Computed values

Crystal	Space group	Case	Method	QTAIM atomic charge of P in the ground state [e]	Δq_Bader(P) relative to the pristine bulk [e]
zinc-blende GaP	F-43m	Cd on Ga's site next to Si on Ga's site, charge 0, atom: P with 1 Si at 2.24 Å, 2 Ga at 2.37 Å and 1 Cd at 2.53 Å, 2.2 Å from the defect	r²SCAN	-1.08	-0.28